Computed values

r²SCAN+rVV10 run on C15H13N3O2S (P-1) finished: mean Bader charge (C) = 0.07 e, mean Bader charge (H) = 0.10 e, mean Bader charge (O) = -1.38 e, mean Bader charge (N) = -0.83 e, mean Bader charge (S) = 2.93 e